| Compound | Symmetry | Case | Functional | Remark | Result |
|---|---|---|---|---|---|
| SrAu2Zn2 | P4/nmm | - | DFT-r2SCAN | - | a 4.524 Å; c-axis length 10.40 Å; theoretical density 9.550 g/cm3; avg. NN distance rNN 2.756 Å; minimum nearest-neighbour distance 2.558 Å |
| CuAl6 | R-3 | - | MS2 | - | average DOS within approximately ±0.4 eV of the Fermi level 0.391 states/eV per atom |
| CaAg2Ga | Pnma | (100) slab, film thickness 3.9 Å | MS-B86bl | doubtful | average DOS within approximately ±0.2 eV of the Fermi level 0.497 states/eV per atom |
| MgCo2P2 | I4/mmm | iron substituting for cobalt (FeCo), on 1 of 10 sublattice sites | PBEsol+DMFT | - | maximum dynamically screened moment of a d shell in the paramagnetic state 0.224 μ_B; maximum instantaneous local moment of a d shell 1.642 μ_B |
| AlB2PAs2 | Imm2 | - | PET-OMat-S+D3(BJ) (machine-learned potential) | - | formation energy per atom -0.13 eV per atom |
| Ba2HgP2 | Cmc21 | - | DFT-r2SCAN | - | hole effective mass (harmonic mean over directions) 0.313 mₑ |
| Ag2CuAl2 | R-3m | (0001) slab, film thickness 10.7 Å | DFT-HSE06 | doubtful | average DOS within approximately ±0.2 eV of the Fermi level 0.288 states/eV per atom |
| Sc4CoNi3 | P4/mmm | (110) surface, 4.4 Å film | DFT-HSE06 | - | magnetization M 0.07 μ_B/atom |
| Sr2Cu2HfSe5 | C2/m | (010) slab, film thickness 6.0 Å | DFT-r2SCAN | - | avg. NN distance rNN 2.534 Å; z_max − z_min of the slab's atomic positions 4.805 Å; minimum nearest-neighbour distance 2.308 Å |
| AgBi2O3F | P21/m | (010) slab, film thickness 7.1 Å | r²SCAN+D4 | - | surface energy per unit area 0.47 J m-2 |
| ordered MgZn0.75Cd0.25LaIn | P-43m | - | r²SCAN+D3(BJ)+SOC | - | V/N 24.4 Å³/atom |
| zirconium tetrafluoride | P21/c | (001) slab, film thickness 15.3 Å | sX-LDA | - | electron affinity (EA) 5.24 eV |
| PbSnSSe | Cm | (010) slab, film thickness 4.2 Å | DFT-r2SCAN | - | computed energy band gap 1.57 eV |
| FePd6Zn5 | C2/m | neutral He interstitial, 24-atom cell | DFT-PBEsol | - | average DOS within approximately ±0.4 eV of the Fermi level 0.420 states/eV per atom; spin polarisation of the electronic states near the Fermi level -41.52 %; net spin magnetisation per cell 6.862 μ_B; maximum site-projected spin moment 3.084 μ_B |
| CaGa2B2O7 | R-3c | - | MACE-MPA-0 (machine-learned potential) | - | formation energy per atom -2.53 eV per atom |
| La8Si5As | I-4 | neutral vacant silicon site (VSi) (site 1 of 2), 28-atom host supercell | optB88-vdW | - | average DOS within approximately ±0.4 eV of the Fermi level 0.852 states/eV per atom |
| Cs2IrBr5 | P4/mmm | - | PET-OMat-S (machine-learned potential) | - | V/N 40.2 Å³/atom |
| BaBi2O6 | Fddd | (010) slab, film thickness 4.0 Å | DFT-HSE06 | - | surface energy per unit area 0.65 J m-2 |
| Mg2CdSe3 | Cc | phosphorus substituting for selenium (PSe) (site 2 of 3), on 1 of 18 sublattice sites | MACE-MPA-0 (machine-learned potential) | - | energy of substitution 1.72 eV |
| Ca3MgS3O | Amm2 | - | mBJ | - | CBM effective mass 0.61 mₑ |
| C-type lutetium pyrosilicate | - | nickel substituting for silicon (NiSi), on 1 of 6 sublattice sites | DFT-PBEsol | - | energy of substitution 9.03 eV |
| ordered AgAlS1.5Se0.5 | C2 | phosphorus substituting for sulfur (PS) (site 1 of 2), on 1 of 12 sublattice sites | optB88-vdW | - | net spin magnetisation per cell 1 μ_B; maximum site-projected spin moment 0.422 μ_B |
| Ru5RhPt2 | P3m1 | - | DFT-PBEsol | - | softest optical mode frequency at q = 0 (negative if unstable) 36.99 1/cm |
| calcium peroxide | Immm | - | DFT-r2SCAN | - | V/N 12.7 Å³/atom |